Computed values

At the HSE06+D3(BJ) level, Hf5S6Te4 [P3m1] (+2.25% biaxial strain in the (0001) plane) shows a calculated electronic band gap of 0.47 eV.
According to DFT-r2SCAN, Fe1 Si2 Ti2 [No. 71] has an electronic density of states near the Fermi level (within about 0.2 eV) of 0.685 states/eV per atom, a G_H of 113.1 GPa, an aggregate Young's modulus Y (VRH) of 281.2 GPa, a polycrystalline Poisson's ratio ν (Hill average) of 0.243, a longitudinal wave speed c_L in a polycrystal of 8.133 km s⁻¹ and a polycrystalline transverse sound velocity of 4.739 km s⁻¹.